Simulation summary

Calculations on aqueous [Cd(C2H8N2)(H2O)4]²⁺ (octahedral, singlet, ligand bound by 2 amine N; ligand, in any protonation state: ethylenediamine) with ωB97M-V/SMD//B3LYP-D4 with no outer waters yield a Cd–ligand Wiberg bond order (amine N donor) of 0.16, a lowest Wiberg index between cadmium and an aqua ligand of 0.08 and a maximum cadmium–water bond order (Wiberg) of 0.10.
Calculations on aqueous [Cd(C2H7NO)(H2O)4]²⁺ (octahedral, singlet, ligand bound by 1 alcohol OH and 1 amine N, protonated at coordinated alcohol O; ligand, in any protonation state: ethanolamine) with ωB97M-V/SMD//B3LYP-D4 with no outer waters yield a Cd–ligand Wiberg bond order (amine N donor) of 0.20, a Wiberg bond order from Cd to the ligand's alcohol OH of 0.08, a lowest Wiberg index between cadmium and an aqua ligand of 0.09 and a maximum cadmium–water bond order (Wiberg) of 0.11.